{"compound": "Na2PbF4", "space_group": "Fd-3m", "method": "r2SCAN meta-GGA", "electric field gradient V_zz at Pb [×10²¹ V/m²]": 0.00}
{"compound": "MgAuZn3", "space_group": "P21/m", "method": "r2SCAN meta-GGA", "magnitude of the Au quadrupole coupling constant [MHz]": 245, "highest nuclear quadrupole resonance frequency of gold [MHz]": 124}